DFT results

Formula & Space group & System & Theory & Largest displacement of a host atom [angstrom] \\
\hline
SnSi$_{7}$C$_{2}$Ge$_{6}$ & #44 & neutral interstitial Cu atom, 32-site supercell & r2SCAN & 1.448 \\
Sn3Ge3Se2Te4 & P1 & neutral Se interstitial, 24-atom cell & r²SCAN+rVV10 & 1.012 \\
Ga$_{5}$Al$_{2}$As$_{6}$Sb & #160 & neutral Sb interstitial, 42-site supercell & r2SCAN & 1.466 \\
In$_{7}$N$_{2}$PAs$_{4}$ & #44 & neutral P antisite on the In site (site 1 of 7), 28-site supercell & r2SCAN & 0.653 \\
IrPt$_{3}$Sb$_{8}$ & #148 & neutral interstitial He atom, 24-site supercell & r2SCAN & 0.222 \\
sodium bismuth titanate & #99 & neutral O interstitial, 30-site supercell & PBEsol & 0.552 \\
Fe$_{15}$Co & #221 & neutral interstitial He atom, 32-site supercell & r2SCAN & 0.184 \\
CaFeGaO$_{4}$ & #63 & neutral O vacancy (4-fold site), 28-site supercell & r2SCAN & 1.049 \\
BaAu$_{4}$In$_{6}$ & #187 & neutral interstitial H atom, 33-site supercell & r2SCAN & 0.358 \\
TiNbMo2Al12 & I4/mmm & neutral N interstitial, 32-atom cell & r2SCAN & 0.078 \\
La$_{5}$PdCu$_{2}$ & #69 & neutral La antisite on the Cu site, 32-site supercell & r2SCAN & 0.357 \\
ScInAl & #187 & neutral Al vacancy, 36-site supercell & r2SCAN & 0.278 \\
BaMo$_{6}$Te$_{8}$ & #148 & neutral Te interstitial, 30-site supercell & r2SCAN & 1.001 \\
CaMgIn & #157 & neutral interstitial Ar atom, 27-site supercell & r2SCAN & 1.165 \\
Mg$_{4}$Pd$_{5}$Bi$_{4}$ & #160 & neutral Mg interstitial, 52-site supercell & r2SCAN & 0.215 \\
Pb$_{5}$SnS$_{6}$ & #12 & neutral Sn interstitial, 36-site supercell & r2SCAN & 1.384 \\
CoNi$_{2}$Sb & #123 & neutral interstitial C atom, 32-site supercell & r2SCAN & 0.062 \\
Ga2Al2N3As & Cm & neutral Ga vacancy (site 4 of 4), 32-atom cell & r2SCAN & 0.742 \\
Zr$_{8}$N$_{7}$ & #12 & neutral N interstitial, 30-site supercell & r2SCAN & 0.043 \\
Pt$_{5}$ZnAs & #123 & neutral interstitial B atom, 28-site supercell & r2SCAN & 0.298 \\
Al$_{3}$PO$_{7}$ & #160 & neutral O vacancy (4-fold site), 33-site supercell & HSE06 & 0.198 \\
Fr2RuF6 & P-3m1 & neutral Ru interstitial, 27-atom cell & r2SCAN & 0.737 \\
Rb$_{2}$KNbO$_{4}$ & #121 & neutral interstitial H atom, 32-site supercell & r2SCAN & 1.732 \\
PbReF6 & R-3 & neutral F interstitial, 32-atom cell & r2SCAN & 1.066 \\